Calculated properties

formula, space group, system, theory, remark, result, expt.
alpha-Mg3Bi2, P-3m1, -, GGA-PBE, -, volume 28.6 Å³ per atom, -
Rb2CdF2Cl2, "P4/mmm, no. 123", on the lattice of K2CdF2Cl2, PBE0, -, computed band gap 5.54 eV, -
CaMgSi, Pnma, +0.8% uniaxial strain along [001], PET-OMat-S+D3(BJ) (machine-learned potential), -, lowest optical phonon at the zone centre (negative if imaginary) 121.5 cm⁻¹, -
Mg3CdS4, "Pm-3m, no. 221", -, PET-OMat-S (machine-learned potential), -, energy of formation -1.18 eV per atom, -
NbIr3, Pm-3m, -, GGA-PBE, -, elastic constant C44 246.1 GPa, -
BiSbSe3, "R3m, no. 160", -, r2SCAN+D3(BJ), doubtful: it includes the strain energy of another functional's geometry, energy of formation 0.08 eV per atom, -
MgZn2O3, "P3m1, no. 156", +0.75% biaxial strain in the (0001) plane, GGA-PBE, -, lattice constant a 3.318 Å; lattice constant c 15.63 Å; density 4.525 g/cm³; mean distance to the nearest neighbour 2.004 Å; shortest distance from Zn to its first shell of neighbours 2.008 Å; longest distance from Zn to its first shell of neighbours 2.025 Å, -
tetragonal WO3, "P4/ncc, no. 130", "+3% uniaxial strain along [110], other dimensions held", GGA-PBEsol, -, computed band gap 0.56 eV, WO3 (P21/c): band gap = 2.8 eV (n-type)
Zn2STe, "P3m1, no. 156", at 0.5 GPa, GGA-PBE, -, change in volume -0.937 %, -
LaBiAl2O6, P4/mmm, -, SevenNet-l3i5 (machine-learned potential), -, bulk modulus 205 GPa, -
Ga5AlSb6, "Pm, no. 6", -, HSE06@PBE, -, computed band gap 0.84 eV, -
Ga4Al4NP7, "Cm, no. 8", -, PBE+D3(BJ), -, volume 19.0 Å³ per atom, -
WS2, "P63/mmc, no. 194", -3% biaxial strain in the (0001) plane, PBE+D3(BJ), -, static permittivity 11.6, -
In4TeS3, -, "isolated sheet, +1% biaxial strain in its plane", MACE-MPA-0 (machine-learned potential), -, "energy relative to the unstrained cell 1.013 meV/atom; mean in-plane stress, positive in tension 0.287 N/m", -
Mn2PCl, "P3m1, no. 156", no spin, GGA-PBEsol, doubtful, energy relative to the ferromagnetic start 81.97 meV per Mn atom, -
ScAlTa2O8, P2, -, r²SCAN, -, mean distance from the Al site to its 6 nearest neighbours 1.944 Å, -
SiGe2, Pnnm, -, LDA (VWN), -, density of states within about 0.2 eV of the Fermi level 0.344 states/eV per atom, -
Sc2Ge2Te5, "P-3m1, no. 164", -1.2% biaxial strain in the (0001) plane, rev-vdW-DF2, -, computed smallest direct gap 0.787 eV, -
CrAuAg, "Cmcm, no. 63", -, GGA-PBE, -, largest spin moment on one atom 3.580 μB, -
Bi4SeS5, "P21/m, no. 11", -, r²SCAN, -, mean electronic relative permittivity 13.47; long-wavelength refractive index (mean over directions) 3.670, -
KCd4P3, "R-3m, no. 166", +1.5% biaxial strain in the (0001) plane, GGA-PBEsol, without LO-TO splitting, top optical phonon 271 cm⁻¹, -
tetragonal GeO2, -, at 7.5 GPa, GGA-PBEsol, -, change in volume -3.017 %, -
GeS, "F-43m, no. 216", -, r²SCAN, doubtful: it includes the strain energy of another functional's geometry, energy of formation 0.16 eV per atom, GeS (Pnma): formation enthalpy = -69 kJ/mol (298 K)
Bi3SbSeTe5, "Pm, no. 6", -0.8% uniaxial strain along [100], PBE+D3(BJ), -, "energy relative to the unstrained cell 0.318 meV/atom; uniaxial stress, positive in tension -0.385 GPa", -
TaWSe2Te2, "P3m1, no. 156", +3% biaxial strain in the (0001) plane, rev-vdW-DF2, -, lattice constant a 3.592 Å; lattice constant c 13.37 Å; density 8.650 g/cm³; mean distance to the nearest neighbour 2.665 Å; shortest distance from W to its first shell of neighbours 2.599 Å; longest distance from W to its first shell of neighbours 2.757 Å, -
K2Fe3O4, C2/c, -, PBE+U, -, largest spin moment on one atom 3.700 μB, -
Al4SbPAs2, "Pm, no. 6", "+1.5% uniaxial strain along [001], other dimensions held", PBEsol+D3(BJ), -, computed smallest direct gap 0.587 eV, -
Re2SeTe3, P3m1, -, rev-vdW-DF2, -, energy of formation 0.16 eV per atom, -
fcc In, -, -, WC+SOC, -, density of states within about 0.2 eV of the Fermi level 0.457 states/eV per atom; mean Fermi velocity 14.13 10⁵ m/s, -
InSbSe3, "R3m, no. 160", -, GGA-PBEsol, -, density of states within about 0.2 eV of the Fermi level 0.415 states/eV per atom, -
Ga5AlP6, "C222, no. 21", +1.2% biaxial strain in the (001) plane, r²SCAN, -, volume 20.6 Å³ per atom, -
In3GaN4, "P-43m, no. 215", -, B3LYP, -, computed smallest direct gap 1.247 eV, -